formula	symmetry	method	remark	formation energy per atom [eV/atom]
Ni2GaBi intermetallic	Pmn21, orthorhombic	PBE	-	-0.12
Sn2SSe3	Pm, monoclinic	r²SCAN+rVV10	doubtful: it includes the strain energy of another functional's geometry	-0.48